Computed values

At the RPBE//r2SCAN+rVV10 level, the reaction Mn(PMe3)2* + 2 Cl* → Mn vacancy + MnCl2(PMe3)2(g) at a top Mn atom (originally bonded to 5 Cl) on MnCl2(10-14) (1.58 nm² cell) (remark: not checked against measurements; a state may be metastable) shows an E_des of the etch product of -0.15 eV. At the ωB97M-V//r2SCAN+rVV10 level, the reaction Hf(hfac)* + 3 F* → Hf vacancy + HfF3(hfac)(g) at a top Hf atom (originally bonded to 6 F) on amorphous HfOF2 (1.39 nm² cell) (remark: not checked against measurements; a state may be metastable; one site of one small amorphous model) shows an E_des of the etch product of 3.27 eV. According to RPBE//r2SCAN+rVV10, the reaction Zn(HCOO)2* → Zn vacancy + Zn(HCOO)2(g) at a top Zn atom (originally bonded to 5 F) on ZnF2(110) facet (surface unit cell of 1.65 nm²) (remark: not checked against measurements; a state may be metastable) has an E_des of the etch product of 1.12 eV. At the r2SCAN+rVV10 level, the reaction Co(hfac)* + Cl* → Co vacancy + CoCl(hfac)(g) at a top Co atom (originally bonded to 5 Cl) on CoCl2(10-14) facet (surface unit cell of 1.49 nm²) (remark: not checked against measurements) shows an E_des of the etch product of 2.11 eV. At the rev-vdW-DF2//r2SCAN+rVV10 level, the reaction Hf* + 4 Cl* → Hf vacancy + HfCl4(g) at a top Hf atom (originally bonded to 4 O and 3 Cl) on chlorine-terminated m-HfO2(-111) with a Cl surface density of 9.2 nm⁻² (surface unit cell of 1.31 nm²) (remark: not checked against measurements; includes the strain of a crowded layer; may include a rearrangement of the surface) shows an E_des of the etch product of 0.79 eV. At the RPBE//r2SCAN+rVV10 level, the reaction Cu(OCH3)* + H* (on O) → Cu vacancy holding 1 H + Cu(OCH3)(g) at a top Cu atom (originally bonded to 1 O) on bare Cu2O(111) surface (surface unit cell of 1.24 nm²) (remark: not checked against measurements; its electronic state is in doubt) shows an E_des of the etch product of 2.04 eV. At the RPBE//r2SCAN+rVV10 level, the reaction ScI* + 2 F* → Sc vacancy + ScF2I(g) at a top Sc atom (originally bonded to 5 F) on ScF3(100) at its fivefold site (1.62 nm² cell) (remark: not checked against measurements; the vacancy's form may be peculiar to r2SCAN+rVV10) shows an E_des of the etch product of 4.48 eV. According to HSE06-D3(BJ)//r2SCAN+rVV10, the reaction Al(CO)2* + 3 F* → AlF3(CO)2(g) at the added Al atom (originally bonded to 5 F) on α-AlF3 (01-12) surface with one additional AlF3 unit on it (surface unit cell of 1.92 nm²) (remark: not checked against measurements; a state may be metastable) has an E_des of the etch product of 2.09 eV. According to RPBE//r2SCAN+rVV10, the reaction Hf(HCOO)2* + 2 F* → Hf vacancy + HfF2(HCOO)2(g) at a top Hf atom (originally bonded to 6 F) on amorphous HfF4 (1.39 nm² cell) (remark: not checked against measurements; one site of one small amorphous model) has an E_des of the etch product of 0.79 eV. At the ωB97M-V//r2SCAN+rVV10 level, the reaction GaCl3(NH3)* + 3 H* (on O) → Ga vacancy holding 3 H + GaCl3(NH3)(g) at a top Ga atom (originally bonded to 3 O) on bare (010) face of beta-phase Ga2O3 (surface unit cell of 1.37 nm²) (remark: not checked against measurements; a state may be metastable; the surface is metastable, as it has a lower form) shows an E_des of the etch product of 3.08 eV. At the HSE06-D3(BJ)//r2SCAN+rVV10 level, the reaction Al(Me2amd)* + 2 F* → Al vacancy + AlF2(Me2amd)(g) (Me2amd = N,N'-dimethylacetamidinate) at a top Al atom (originally bonded to 3 O and 3 F) on fluorinated α-Al2O3(0001) with 15.3 F/nm² (surface unit cell of 1.37 nm²) (remark: not checked against measurements) shows an E_des of the etch product of 2.09 eV. According to RPBE//r2SCAN+rVV10, the reaction InBr2* + F* → In vacancy + InFBr2(g) at a top In atom (originally bonded to 3 O and 3 F) on surface-fluorinated bixbyite In2O3(111) (F coverage: 3.4 atoms/nm²) (surface unit cell of 1.78 nm²) (remark: not checked against measurements; a state may be metastable) has an E_des of the etch product of 2.79 eV. At the r2SCAN+rVV10 level, the reaction Zr(Me2amd)* + 3 F* → Zr vacancy + ZrF3(Me2amd)(g) (Me2amd = N,N'-dimethylacetamidinate) at a top Zr atom (originally bonded to 6 F) on (100)-oriented β-ZrF4 surface (surface unit cell of 1.54 nm²) (remark: not checked against measurements) shows an E_des of the etch product of 4.08 eV. According to rev-vdW-DF2//r2SCAN+rVV10, the reaction HfBr3* + F* → Hf vacancy + HfFBr3(g) at a top Hf atom (originally bonded to 6 F) on HfF4(100) (1.52 nm² cell) (remark: not checked against measurements; a state may be metastable) has an E_des of the etch product of 1.94 eV. At the HSE06-D3(BJ)//r2SCAN+rVV10 level, the reaction Ni(dmpe)* + 2 Cl* → Ni vacancy + NiCl2(dmpe)(g) (dmpe = 1,2-bis(dimethylphosphino)ethane) at a top Ni atom (originally bonded to 5 Cl) on NiCl2(10-14) facet (surface unit cell of 1.44 nm²) (remark: not checked against measurements; another spin state is close in energy) shows an E_des of the etch product of 3.31 eV. According to rev-vdW-DF2//r2SCAN+rVV10, the reaction YCl3(NH3)* + 3 H* (on O) → Y vacancy holding 3 H + YCl3(NH3)(g) at a top Y atom (originally bonded to 5 O) on clean Y2O3(111) slab with the bixbyite structure (surface unit cell of 1.94 nm²) (remark: not checked against measurements; a state may be metastable) has an E_des of the etch product of 5.09 eV. According to RPBE//r2SCAN+rVV10, the reaction AlBr* + 2 F* → Al vacancy + AlF2Br(g) at a top Al atom (originally bonded to 4 F and 2 O) on non-crystalline AlOF (rebuilt surface, 1.39 nm² simulation cell) (remark: not checked against measurements; one site of one small amorphous model) has an E_des of the etch product of 2.74 eV. At the r2SCAN+rVV10 level, the reaction Mg* + 2 Cl* → Mg vacancy + MgCl2(g) at a top Mg atom (originally bonded to 5 Cl) on MgCl2(10-14) facet (surface unit cell of 1.56 nm²) (remark: not checked against measurements) shows an E_des of the etch product of 3.39 eV. According to HSE06-D3(BJ)//r2SCAN+rVV10, the reaction La(CH3CN)* + 3 F* → La vacancy + LaF3(CH3CN)(g) at a top La atom (originally bonded to 9 F) on LaF3(0001) facet (surface unit cell of 1.33 nm²) (remark: not checked against measurements) has an E_des of the etch product of 5.63 eV. At the RPBE//r2SCAN+rVV10 level, the reaction SnCl4* → Sn vacancy + SnCl4(g) at a top Sn atom (originally bonded to 5 O and 1 F) on fluorine-terminated rutile SnO2(110) at 9.3 F nm⁻² (surface unit cell of 1.29 nm²) (remark: not checked against measurements; a state may be metastable; sensitive to the slab's thickness; the last uptake includes an O atom's return to its site) shows an E_des of the etch product of -0.46 eV. At the ωB97M-V//r2SCAN+rVV10 level, the reaction Ga(NMe2)3* → Ga vacancy + Ga(NMe2)3(g) at a top Ga atom (originally bonded to 5 F) on GaF3(01-12), fivefold site (surface unit cell of 2.01 nm²) (remark: not checked against measurements; a state may be metastable) shows an E_des of the etch product of 5.09 eV. According to r2SCAN+rVV10, the reaction ZnCl* + F* → Zn vacancy + ZnFCl(g) at a top Zn atom (originally bonded to 4 F and 1 O) on (10-10) surface of fluorinated wurtzite-type ZnO, 11.9 F atoms/nm² (surface unit cell of 1.34 nm²) (remark: not checked against measurements; the surface is metastable, as it has a lower form) has an E_des of the etch product of 2.68 eV. According to r2SCAN+rVV10, the reaction In(py)* + 3 F* → In vacancy + InF3(py)(g) (py = pyridine) at a top In atom (originally bonded to 6 F) on InF3(01-12) facet (surface unit cell of 1.17 nm²) (remark: not checked against measurements) has an E_des of the etch product of 4.64 eV. According to HSE06-D3(BJ)//r2SCAN+rVV10, the reaction Hf(OCH3)2* + 2 F* → Hf vacancy + HfF2(OCH3)2(g) at a top Hf atom (originally bonded to already come out onto the surface, 6.3 Å from its site, and has 6 F) on fluorinated monoclinic HfO2(-111), with 18.3 F per nm² (in a rebuilt form of the surface, 1.31 nm² cell) (remark: not checked against measurements; includes a rearrangement of the surface; the surface has many rebuilt forms, and lower ones may exist; the surface is metastable, as it has a lower form) has an E_des of the etch product of 3.14 eV. According to HSE06-D3(BJ)//r2SCAN+rVV10, the reaction La(HCOO)3* + 3 H* (on O) → La vacancy holding 3 H + La(HCOO)3(g) at a top La atom (originally bonded to 6 O) on clean hexagonal La2O3(0001) surface (surface unit cell of 1.20 nm²) (remark: not checked against measurements) has an E_des of the etch product of 5.22 eV. According to HSE06-D3(BJ)//r2SCAN+rVV10, the reaction La(hfac)3* → La vacancy + La(hfac)3(g) at a top La atom (originally bonded to 8 Cl) on LaCl3(10-10) facet (surface unit cell of 1.96 nm²) (remark: not checked against measurements; a state may be metastable) has an E_des of the etch product of 3.59 eV. At the r2SCAN+rVV10 level, the reaction Rh(hfac)* → Rh(hfac)(g) at the added Rh atom (originally bonded to 3 Rh) on adatom-bearing Rh(111) (surface unit cell of 1.55 nm²) (remark: not checked against measurements; a structure isn't fully relaxed; another spin state is close in energy; r2SCAN+rVV10's magnetism here may be an artefact) shows an E_des of the etch product of 4.49 eV. At the rev-vdW-DF2//r2SCAN+rVV10 level, the reaction Li(NH3)* + F* → Li vacancy + LiF(NH3)(g) at a top Li atom (originally bonded to 5 F) on LiF(100) facet (surface unit cell of 1.18 nm²) (remark: not checked against measurements) shows an E_des of the etch product of 3.26 eV. According to r2SCAN+rVV10, the reaction Co(acac)* → Co(acac)(g) at the added Co atom (originally bonded to 3 Co) on adatom-bearing Co(0001) (surface unit cell of 1.31 nm²) (remark: not checked against measurements; a state may be metastable) has an E_des of the etch product of 3.97 eV. According to rev-vdW-DF2//r2SCAN+rVV10, the reaction Sr(CH3)* + F* → Sr vacancy + SrF(CH3)(g) at a top Sr atom (originally bonded to 7 F) on SrF2(111) facet (surface unit cell of 1.29 nm²) (remark: not checked against measurements) has an E_des of the etch product of 5.77 eV. According to rev-vdW-DF2//r2SCAN+rVV10, the reaction Y(NMe2)3* → Y vacancy + Y(NMe2)3(g) at a top Y atom (originally bonded to 8 F) on YF3(010) facet (surface unit cell of 1.66 nm²) (remark: not checked against measurements; a state may be metastable) has an E_des of the etch product of 3.61 eV.